With GAM, we obtain for the (001) surface plane of PtV₂ (I4/mmm) (film thickness 11.8 Å) an electron work function of 4.6 eV.
With DFT (r2SCAN), we obtain for scandium replacing titanium in Co₇Ge₆Ti₄ (Im3̄m) (substitution level 1/8) a unit-cell edge length a of 7.612 angstrom, an average distance from the impurity site to the 12 nearest atoms of 2.750 angstrom and a ΔV_atom/V_atom of 0.851 %.